Calculated properties

formula	case	functional	remark	result
amorphous Al2O3 film on amorphous InGaZnO4	In atom (bonded to 6 O at 2.08 to 2.41 Å; 2.8 Å from the defect's centre; 0.7 Å into the amorphous InGaZnO4 from the interface) at an O vacancy with added N (charge +5; 1.9 Å into the amorphous InGaZnO4 from the interface) in a stack	HSE06 ΔSCF	atoms' shifts narrowly missed their lab check; one small model of the interface; includes a wider rearrangement of the stack; an unsure alignment; atoms move off their sites; the passivant doesn't stay bonded at the defect	EB(In 3d, with defect) − EB(In 3d, same atom without defect) 1.30 eV
amorphous indium gallium oxide with an atomic In:Ga ratio of 1:1	In atom (with a share of the trapped electrons; neighbours O at 2.12 and 2.22 Å; nearest metal Ga at 3.09 Å; 2.48 Å from the defect) at an O vacancy holding one H (charge -1; as H on metal; the missing O was bonded to 2 In and 1 Ga; nearest metals Ga at 1.9 Å, In at 2.3 Å, In at 2.5 Å, In at 3.6 Å and Ga at 3.7 Å)	LAK ΔSCF on r2SCAN geometries	not checked against measurements; a learned potential made the glass; it may ionize in a larger cell; metals trap two of the electrons, and in HSE06 such forms are almost never as stable as charge +1; without the cell's charged background, about 0.2 eV higher per unit of positive charge	ΔBE(In 3d) relative to the In mean in the defect-free film -0.90 eV
amorphous In-Zn oxide (In:Zn = 1:1)	In atom (neighbours O at 2.06, 2.09, 2.16, 2.17 and 2.31 Å; nearest metal Zn at 3.04 Å), defect-free, quenched sample 5	HSE06 ΔSCF on r2SCAN geometries	not checked against measurements; a learned potential made the glass	ΔBE(In 3d) relative to the In mean in the defect-free film -0.11 eV
a-InGaZnO (In:Ga:Zn = 10:1:1)	In atom (neighbours O at 2.05, 2.05, 2.23, 2.28, 2.38 and 2.40 Å; nearest metal Ga at 3.10 Å), defect-free, quenched sample 7	r2SCAN ΔSCF	not checked against measurements; a learned potential made the glass	ΔBE(In 3d) relative to the In mean in the defect-free film 0.20 eV
amorphous In-Ga oxide (In:Ga = 1:2)	metal atom (of those within 4 Å) whose 1s level changes most at an O vacancy (charge +2)	HSE06 ΔSCF on r2SCAN geometries	not checked against measurements; a learned potential made the glass; without the cell's charged background, about 0.2 eV higher per unit of positive charge; some sites include a lasting rearrangement of the glass	lower end of the range of In 3d binding-energy shifts ΔEb at 16 In sites (zero at the In mean of the film without defects) -0.16 eV; maximum ΔEB(In 3d) over 16 In-occupied sites, referenced to the mean for In in the defect-free film 0.67 eV
amorphous indium zinc oxide with an atomic In:Zn ratio of 2:1	In atom (neighbours O at 2.07, 2.13, 2.17, 2.29 and 2.31 Å; H at 1.87 Å; nearest metal Zn at 3.22 Å; 1.87 Å from the defect) at an O vacancy holding two H (charge 0; as two H on metals; the missing O was bonded to 4 In; nearest metals In at 1.9 Å, In at 2.1 Å, In at 2.4 Å, In at 2.6 Å and In at 3.4 Å)	HSE06 ΔSCF on r2SCAN geometries	not checked against measurements; a learned potential made the glass	ΔBE(In 3d) relative to the In mean in the defect-free film -0.46 eV
amorphous HfO2 on amorphous In2O3	In atom (bonded to 5 O at 2.08 to 2.18 Å; 2.5 Å from the defect's centre; 1.3 Å into the amorphous In2O3 from the interface) at an O vacancy with 2 N in place of 2 O beside it (charge +6; 1.3 Å into the amorphous In2O3 from the interface) in a stack	PBEsol ΔSCF on HSE06 geometries	atoms' shifts narrowly missed their lab check; one small model of the interface; includes a wider rearrangement of the stack; an unsure alignment; atoms move off their sites	EB(In 3d, with defect) − EB(In 3d, same atom without defect) 0.48 eV; In 3d initial-state shift referenced to the same atom without the defect 0.51 eV; final-state component of the In 3d CLS vs. the same atom in the defect-free cell -0.03 eV
a-InGaZnO (In:Ga:Zn = 1:1:2)	In atom (neighbours O at 2.11, 2.12, 2.14, 2.18, 2.19 and 2.30 Å; nearest metal In at 3.08 Å), defect-free, quenched sample 7	LAK ΔSCF on r2SCAN geometries	not checked against measurements; a learned potential made the glass	ΔBE(In 3d) relative to the In mean in the defect-free film -0.49 eV